Computed values

Task: estimate the PBE+D3(BJ) result for HfSSe (space group P3m1) (+3% biaxial strain in the (0001) plane).
Answer: min. optical phonon freq. at Γ (imag. as negative) 108.7 1/cm

Q: What does PBE give for Al2NP (space group P3m1)?
A: The min. optical phonon freq. at Γ (imag. as negative) is 148.0 1/cm.

Task: estimate the AM05 result for L12 Mg3In (space group Pm-3m).
Answer: min. optical phonon freq. at Γ (imag. as negative) 129.5 1/cm

Q: What does PBE give for NiAs-type titanium monoselenide?
A: The min. optical phonon freq. at Γ (imag. as negative) is 166.1 1/cm.

Task: estimate the CHGNet 0.3.0 (machine-learned potential) result for VTaO4 (space group Cmc21).
Answer: min. optical phonon freq. at Γ (imag. as negative) -101.6 1/cm

Task: estimate the MEAM (force field) result for titanium mononitride (-3% (001) biaxial strain).
Answer: min. optical phonon freq. at Γ (imag. as negative) 382.1 1/cm

Task: estimate the LDA result for Ti2Fe4SnC (space group P4/mmm) (at 2.5 gigapascals).
Answer: min. optical phonon freq. at Γ (imag. as negative) -284.0 1/cm

Q: What does PBEsol give for Ga2AlN3 (space group I-4m2)?
A: The min. optical phonon freq. at Γ (imag. as negative) is 172.4 1/cm.

Q: What does PBEsol give for BAlSb2 (space group P3m1)?
A: The min. optical phonon freq. at Γ (imag. as negative) is 47.74 1/cm.

Q: What does PBEsol give for Sc5GaN6 (space group P4/mmm) (in the unit cell of Sc5InN6)?
A: The min. optical phonon freq. at Γ (imag. as negative) is -100.1 1/cm.

Q: What does GFN1-xTB (tight binding) give for a nanosheet of ordered W0.5Mo0.5Se2 (biaxial strain ε_∥ = +3%)?
A: The min. optical phonon freq. at Γ (imag. as negative) is 83.53 1/cm.

Task: estimate the PBE result for Al4Sb3P (space group P-43m).
Answer: min. optical phonon freq. at Γ (imag. as negative) 70.37 1/cm